KDyO2 (space group R-3m, rhombohedral) | DFT-r2SCAN | Bader volume averaged over K sites: 18.5 Å3 | Bader volume averaged over Dy sites: 13.8 Å3 | Bader volume averaged over O sites: 15.8 Å3
ZnSc6S5 (space group C2/m, monoclinic) | DFT-r2SCAN | Bader volume averaged over Zn sites: 26.4 Å3 | Bader volume averaged over Sc sites: 11.0 Å3 | Bader volume averaged over S sites: 25.0 Å3
CoPS (space group Pbca, orthorhombic) | DFT-r2SCAN | Bader volume averaged over Co sites: 9.7 Å3 | Bader volume averaged over P sites: 13.9 Å3 | Bader volume averaged over S sites: 16.3 Å3
MoRh5Zn4 (space group P4/mmm, tetragonal) | DFT-r2SCAN | Bader volume averaged over Mo sites: 13.5 Å3 | Bader volume averaged over Rh sites: 16.0 Å3 | Bader volume averaged over Zn sites: 10.4 Å3
Bi2Pt2O7 (space group Fd-3m) | DFT-r2SCAN | Bader volume averaged over Bi sites: 16.7 Å3 | Bader volume averaged over Pt sites: 13.1 Å3 | Bader volume averaged over O sites: 11.7 Å3
Ba3Pd4Bi4 (space group Immm, orthorhombic) | r²SCAN+rVV10 | Bader volume averaged over Ba sites: 28.1 Å3 | Bader volume averaged over Pd sites: 25.8 Å3 | Bader volume averaged over Bi sites: 32.7 Å3
Y4RhSnGe4 (space group C2/m, monoclinic) | DFT-r2SCAN | Bader volume averaged over Y sites: 16.4 Å3 | Bader volume averaged over Rh sites: 21.4 Å3 | Bader volume averaged over Sn sites: 30.1 Å3 | Bader volume averaged over Ge sites: 24.9 Å3
Y4Rh7P6 (space group Im-3m, cubic) | DFT-r2SCAN | Bader volume averaged over Y sites: 13.2 Å3 | Bader volume averaged over Rh sites: 16.6 Å3 | Bader volume averaged over P sites: 17.2 Å3
SrMg2In3 (space group Cmcm) | DFT-r2SCAN | Bader volume averaged over Sr sites: 22.7 Å3 | Bader volume averaged over Mg sites: 9.2 Å3 | Bader volume averaged over In sites: 41.7 Å3
YBi2SbO8 (space group Cmmm, orthorhombic) | DFT-r2SCAN | Bader volume averaged over Y sites: 13.0 Å3 | Bader volume averaged over Bi sites: 15.3 Å3 | Bader volume averaged over Sb sites: 9.4 Å3 | Bader volume averaged over O sites: 14.8 Å3
antiperovskite Ca3SnO (space group Pm-3m, cubic) | DFT-r2SCAN | Bader volume averaged over Ca sites: 14.4 Å3 | Bader volume averaged over Sn sites: 52.5 Å3 | Bader volume averaged over O sites: 16.2 Å3
RbTlIn2Br4 (space group P2/m, monoclinic) | r²SCAN+rVV10 | Bader volume averaged over Rb sites: 28.4 Å3 | Bader volume averaged over Tl sites: 33.8 Å3 | Bader volume averaged over In sites: 32.2 Å3 | Bader volume averaged over Br sites: 41.6 Å3
La3SI7 (space group P3m1, trigonal) | r²SCAN+rVV10 | Bader volume averaged over La sites: 23.0 Å3 | Bader volume averaged over S sites: 39.2 Å3 | Bader volume averaged over I sites: 53.5 Å3
epsilon-In2S3 | DFT-r2SCAN | Bader volume averaged over In sites: 15.7 Å3 | Bader volume averaged over S sites: 26.7 Å3
Li2MgUS4 (space group P2/m, monoclinic) | DFT-r2SCAN | Bader volume averaged over Li sites: 3.9 Å3 | Bader volume averaged over Mg sites: 5.9 Å3 | Bader volume averaged over U sites: 19.0 Å3 | Bader volume averaged over S sites: 30.7 Å3
La4RhPd3 (space group Pmm2, orthorhombic) | DFT-r2SCAN | Bader volume averaged over La sites: 23.1 Å3 | Bader volume averaged over Rh sites: 26.6 Å3 | Bader volume averaged over Pd sites: 27.3 Å3
VFeCoZn (space group F-43m, cubic) | DFT-r2SCAN | Bader volume averaged over V sites: 10.1 Å3 | Bader volume averaged over Fe sites: 12.6 Å3 | Bader volume averaged over Co sites: 13.0 Å3 | Bader volume averaged over Zn sites: 11.8 Å3
KMg3AlSi3O10(OH)2 (space group P1, triclinic) | DFT-r2SCAN | Bader volume averaged over K sites: 21.3 Å3 | Bader volume averaged over Mg sites: 4.5 Å3 | Bader volume averaged over Al sites: 3.5 Å3 | Bader volume averaged over H sites: 3.0 Å3 | Bader volume averaged over Si sites: 2.8 Å3 | Bader volume averaged over O sites: 16.4 Å3
Sr3CdPdO6 (space group R-3c, rhombohedral) | DFT-r2SCAN | Bader volume averaged over Sr sites: 16.1 Å3 | Bader volume averaged over Cd sites: 15.8 Å3 | Bader volume averaged over Pd sites: 10.5 Å3 | Bader volume averaged over O sites: 13.4 Å3
NaBaH (space group P4/nmm, tetragonal) | r²SCAN+rVV10 | Bader volume averaged over Na sites: 49.3 Å3 | Bader volume averaged over Ba sites: 38.2 Å3 | Bader volume averaged over H sites: 14.7 Å3
Sc6Co5 (space group Immm) | DFT-r2SCAN | Bader volume averaged over Sc sites: 11.8 Å3 | Bader volume averaged over Co sites: 22.4 Å3
C4H8MoNO3S2 (space group P21, monoclinic) | r²SCAN+rVV10 | Bader volume averaged over N sites: 11.6 Å3 | Bader volume averaged over H sites: 5.7 Å3 | Bader volume averaged over Mo sites: 12.7 Å3 | Bader volume averaged over C sites: 7.3 Å3 | Bader volume averaged over O sites: 16.8 Å3 | Bader volume averaged over S sites: 29.6 Å3
La4InSi3 (space group Pmm2) | DFT-r2SCAN | Bader volume averaged over La sites: 26.3 Å3 | Bader volume averaged over In sites: 30.9 Å3 | Bader volume averaged over Si sites: 28.6 Å3
Ag4Au8In (space group Pmm2, orthorhombic) | DFT-r2SCAN | Bader volume averaged over Ag sites: 16.6 Å3 | Bader volume averaged over Au sites: 19.2 Å3 | Bader volume averaged over In sites: 22.2 Å3